DFT results

Task: estimate the HSE06 hybrid DFT result for Al2S5Sr2 (space group Cmcm).
Answer: computed band gap 3.59 eV

Q: What does HSE06 hybrid DFT give for In2Te4Ti (space group I-4)?
A: The computed band gap is 1.32 eV.

Task: estimate the r2SCAN+rVV10 result for AlAs2Cs3Li2Te (space group Cmme).
Answer: computed band gap 1.78 eV

Task: estimate the r2SCAN+rVV10 result for RhZn2Ga (space group Cmme).
Answer: computed band gap 0.00 eV

Task: estimate the HSE06 hybrid DFT result for As32GdIn31 (space group P-43m).
Answer: computed band gap 0.54 eV

Q: What does r2SCAN meta-GGA give for CuPt-ordered InGaAs2 (space group R3m)?
A: The computed band gap is 0.12 eV.
In experiments on Ga0.5In0.5As (alloy, F-43m), the band gap is 0.81 eV.

Task: estimate the HSE06 hybrid DFT result for scrutinyite (lead dioxide).
Answer: computed band gap 0.20 eV
In the lab, PbO2 (β, P42/mnm) shows an optical gap of 1.7 eV.

Task: estimate the r2SCAN meta-GGA result for O56PtSc16Si15 (space group R-3m).
Answer: computed band gap 3.68 eV

Q: What does HSE06 hybrid DFT give for Ge3As4 (space group P-43m)?
A: The computed band gap is 0.64 eV.

Task: estimate the r2SCAN meta-GGA result for K2Se6Ta3 (space group P-62m).
Answer: computed band gap 0.00 eV

Q: What does r2SCAN meta-GGA give for Ni6SbSn (space group Pmm2)?
A: The computed band gap is 0.00 eV.

Task: estimate the HSE06 hybrid DFT result for As2Mg4Te3Zn2 (space group P63/mmc).
Answer: computed band gap 1.30 eV